Computed values

Task: estimate the GLLB-SC result for a sheet of MoO3-II (P21/m) (1 layer).
Answer: mean electron effective mass 0.67 m_e

Task: estimate the revPBE result for Be2Zn3SeSTe3 (Pm).
Answer: mean electron effective mass 0.16 m_e